First-principles data

| formula | system | method | remark | O 1s BE (vs. EF, one-point calibration to experiment) [eV] |
|---|---|---|---|---|
| clean NiAl(110) | O atom (bonded to C, and to Al of the surface; one of 2 alike) of intact adsorbed CO2, 1.08 nm⁻² coverage | r2SCAN ΔSCF on r2SCAN+rVV10 geometries | its lab check passed, but had no case like this; at best metastable, as a reacted form is lower | 531.06 |